Computed values

| Crystal | Space group | System | Method | Remark | Result |
|---|---|---|---|---|---|
| hydroxylated monoclinic ZrO2(001), with 7.5 bridging OH per nm², after replacing 7.5 OH per nm² by F | - | 1.07 nm² cell | RPBE//r²SCAN+rVV10 | - | change in the vacuum level from the unmodified surface, with potentials aligned deep in the slab 0.86 eV |
| the reaction Si2H6* → SiH3SiH2* + H* on Co/Si-terminated CoSi(100) precovered with 2.6 acac per nm² | - | 1.56 nm² cell, acac: acetylacetonate | harmonic transition-state theory on optB88-vdW//rev-vdW-DF2 | the same calculation in rev-vdW-DF2 missed its lab check on clean surfaces' barriers | log10 of the reverse reaction rate per site in s⁻¹ at unit coverages and 300 °C 8.7; base-10 logarithm of the reaction probability per incident gas molecule at 300 °C, if not blocked by the layer -1.9 |
| Ru(0001), with a quarter layer of O in hcp hollows (2×2) | - | C atom (in C13H17HfO; bonded to 3 H and O) of reacted Hf(MeCp)2Me(OMe) (split into C13H17HfO (on O) and CH3 (on Ru)), coverage 0.57 per nm² | r²SCAN ΔSCF on r²SCAN+rVV10 geometries | its lab check passed, but had no case like this; other products may be lower | EB(C 1s) (EF = 0, calibrated to one experimental line) 286.01 eV |
| pre-reactive complex for the protonolysis reaction BCl₃ + CH₃C(O)OH → BCl₂OC(CH₃)(O) + HCl in the gas phase | - | singlet spin state | ωB97X-D3(BJ) | - | separation of the hydrogen and chlorine atoms between which the reaction forms a bond 2.04 Å; Mayer bond index of the H-Cl bond that the reaction creates 0.17 |
| amorphous oxide of Ga and Zn in the atomic ratio 5:1 | - | O atom (bonded to 3 Ga; 3.93 Å from the defect) at an O vacancy with one H 2.0 Å away (charge -1; as H on metal; the missing O was bonded to 3 Ga; the metals nearest to the vacant site are Ga at 1.2 Å, Ga at 1.5 Å, Ga at 2.9 Å, Ga at 3.3 Å and Ga at 3.5 Å) | r2SCAN | such values missed their lab check; a learned potential made the glass; metals trap two of the electrons; includes a lasting rearrangement of the glass | ¹⁷O quadrupolar coupling constant C_Q 5.98 MHz; EFG asymmetry parameter η 0.83 |
| gas-phase reaction SbCl₃(C4H8O) → SbCl₂(C4H8O) + Cl | - | thf: tetrahydrofuran | B2GP-PLYP-D3(BJ)//ωB97X-D3(BJ) | not checked against measurements | bond dissociation energy D_0 3.40 eV |
| α-quartz SiO₂ | P3₂21, #154 | Al(Si)–As(Si) center, global-minimum configuration found for each charge state | DD-r²SCAN | not checked against measurements | relaxation volume in charge state +1 with the Fermi level at the valence band maximum 2.2 Å3; relaxation volume for q = +1, EF at the CBM 22.9 Å3 |
| initially bare InP(110), after adsorbing 12.2 Br per nm² | - | 1.47 nm² cell | HSE06//r²SCAN+rVV10 | a rebuilt layer, which a real surface needn't reach; r2SCAN+rVV10 missed its lab check on level shifts | change in the vacuum level from the unmodified surface, with potentials aligned deep in the slab 1.09 eV |
| gas-phase fragmentation Sb(t-C4H9)Cl₂ → SbCl₂ + t-C4H9 | - | - | r²SCAN-D4//ωB97X-D3(BJ) | not checked against measurements | bond dissociation energy D_0 1.96 eV |
| alpha-CaF₂ | - | Rh(Ca) | HSE06 | - | d_min(Rh–F), q = +3 1.98 Å; off-center distance of the Rh dopant, charge state +3 0.01 Å; d_min(Rh–F), q = +2 1.96 Å; off-center distance of the Rh dopant, charge state +2 0.00 Å; d_min(Rh–F), q = +1 2.00 Å; off-center distance of the Rh dopant, charge state +1 0.00 Å |
| Pd₂Al₃ | P3̄m1, #164 | free-standing [101̄0] NW (diameter 0.74 nm), modeled as a periodic Al₁₂Pd₈ cell of 20 atoms | RPBE on rescaled r²SCAN geometries | partly reconstructed from the ideal cut; a lower structure may have been missed | density of states at the Fermi level 0.581 states/(eV atom) |
| amorphous In-Ga-Zn-O (In:Ga:Zn = 4:1:1) | - | O atom (bonded to 2 In and 2 Ga; 3.60 Å from the defect) at an O vacancy holding two H (charge +2; as one H on metal and a hydroxyl; the missing O was bonded to 3 In and 1 Zn; nearest metals In at 2.1 Å, In at 2.3 Å, Zn at 2.3 Å, In at 2.6 Å and Ga at 3.3 Å) | r2SCAN | such values missed their lab check; a learned potential made the glass | ¹⁷O quadrupolar coupling constant C_Q -3.79 MHz; EFG asymmetry parameter η 0.73 |
| the reactant complex of the gas-phase oxidative addition Ru(CH2CHCH2)2 + Si2H6 → Ru(CH2CHCH2)2(SiH3)2 | - | singlet | r²SCAN-D4//ωB97X-D3(BJ) | not checked against measurements | H_rel (298 K, separated reactants as zero) -144.0 kJ/mol |
| fluorinated anatase-phase TiO₂(001) with 4.7 nm⁻² of terminal F, after replacing 4.7 nm⁻² O by 2 F each | - | A = 1.28 nm² per surface cell | RPBE//r²SCAN+rVV10 | a rebuilt layer, which a real surface needn't reach | change in the vacuum level from the unmodified surface, with potentials aligned deep in the slab 0.58 eV |
| Sn-doped t-Hf₀.₅Zr₀.₅O₂ (P42/nmc, 6.25% Sn on cation sites) | - | coherent with the (001) plane of the polar phase at -2% biaxial strain, in its own most stable orientation, one SQS supercell (Hf₁₅Zr₁₅Sn₂O₆₄) | r²SCAN+rVV10 | - | effective coordination of Sn atoms 5.6; effective coordination of Hf atoms 6.1; average length of bonds to Hf 2.109 Å |
| Ni₂Si | Pnma, #62 | Cl at a vacancy trap on the Ni sublattice, lowest of the inequivalent Ni sites, Cl coordinated by 8 Ni, one Si atom relocated from its own site to an Ni site, vacancy formation included, Cl from HCl releasing H₂, removed Ni referenced to the pure element | PBEsol on rescaled r²SCAN geometries | not checked against measurements | energy of solution ΔE_sol (ZPE not included) 5.61 eV; solution energy including r2SCAN zero-point energy 5.60 eV |